Simulation summary

When MoW2H3 (Cmcm) is calculated with PBEsol, the bulk modulus is 304 GPa.
We ran PBEsol on Cu6TiIr (P4/mmm, #123) and found that its bulk modulus is 181 GPa.
We ran PBEsol on Zr3TaCN3 (Amm2) and found that its bulk modulus is 278 GPa.
We ran PET-OMat-S (machine-learned potential) on Zn3Cd4S7 (R3m, #160) and found that its bulk modulus is 58 GPa.